Calculated properties

Compound	System	Method	Remark	Result
near-interface O vacancy in the nitrided SiO2/4H-SiC system on the polar (0001) and (000-1) faces	defect 0.9 Å deep in amorphous SiO2 from interface no. 1, nitridated SiO2 on the Si face of (0001) 4H-SiC, at a site bound to 2 Si	HSE	one site in one model; a metastable level; this method missed its lab check	Fermi level above the amorphous SiO2 VBM at which charge states +1 and 0 have equal formation energy 2.59 eV; CTL (+1/0) depth below the a-SiO2 CBM 4.89 eV
near-interface V_O, monoclinic HfO2(001) on amorphous SiO2	3.4 Å from interface 1 in a-SiO2, coordinated by 2 Si	HSE	one site in one model; a metastable level; this method missed its lab check	Fermi level above the amorphous SiO2 VBM at which charge states +1 and 0 have equal formation energy 2.52 eV; CTL (+1/0) depth below the a-SiO2 CBM 4.96 eV
Si vacancy defect near the (110) Si/SiO2 interface	Δz = 8.6 Å into Si from interface 1, site with coordination 4 (all Si)	HSE	one site in one model; this method missed its lab check	Fermi level above the amorphous SiO2 VBM at which charge states 0 and -1 have equal formation energy 4.31 eV; CTL (0/-1) depth below the a-SiO2 CBM 3.16 eV; energy of the -1/-2 charge transition level above the valence-band maximum of silicon 0.91 eV; CTL (-1/-2) depth below the Si CBM 0.21 eV; Fermi level above the amorphous SiO2 VBM at which charge states -1 and -2 have equal formation energy 4.47 eV; CTL (-1/-2) depth below the a-SiO2 CBM 3.00 eV